O vacancy near the monoclinic-HfO2(001)/amorphous-SiO2 interface, 0.8 Å from interface 2, on the monoclinic HfO2 side by HISS (remark: one site in one model; the defect moves or rebonds away from this site; the same calculation in HSE06 missed its lab check) -> transition level above valence band of monoclinic HfO2 (+2/0) 5.01 eV